At the WC level, MgS (P3m1) shows a mean electron mass of 0.25 electron masses.
At the r²SCAN+rVV10 level, In2NiCu3Au2 (Amm2) shows an energy of formation of -0.04 eV per atom.
According to MACE-MPA-0 (machine-learned potential), SrK2O2 (P-3m1) has an energy of formation of -1.73 eV per atom.
According to DFT-r2SCAN, PtNiNb2 (P2/m) (+1.5% (001) biaxial strain, out-of-plane dimension fixed) has a mean distance to the nearest neighbour of 2.679 Å, a shortest distance from Nb to its first shell of neighbours of 2.631 Å and a longest distance from Nb to its first shell of neighbours of 3.015 Å.
According to DFT (LDA), AlP (P63/mmc) has a density of states within about 0.2 eV of the Fermi level of 0.180 states/eV per atom and a mean Fermi velocity of 4.277 10⁵ m/s.
Measurements on unstrained LaF3 (P-3c1) find a band gap of 9.7 eV. According to vdW-DF3-opt2, LaF3 (P63/mmc) (uniaxial ε_[0001] = +2%, ε_⊥ = 0) has a computed smallest direct gap of 6.168 eV.
At the LAK level, Ir6MoNb (P-6m2) shows a volume of 15.1 Å³ per atom.
At the DFT-r2SCAN level, PdNiY2Si (Imm2) shows a lattice constant a of 4.127 Å, a lattice constant b of 8.532 Å, a lattice constant c of 5.384 Å, a density of 6.500 g/cm³ and a mean distance to the nearest neighbour of 2.630 Å.
At the HLE16 level, orthorhombic GeS (Pnma) (remark: doubtful) shows an extinction coefficient at 589 nm of 0.021.
At the DFT-PBEsol level, SiTe2 (I4/mcm) shows a volume of 25.0 Å³ per atom.
At the DFT-r2SCAN level, AgAu (I41/amd) (Fddd symmetry before relaxation) shows a volume of 17.4 Å³ per atom.
At the BLYP level, wurtz-stannite HgAg2GeS4 shows a computed band gap of 0.26 eV.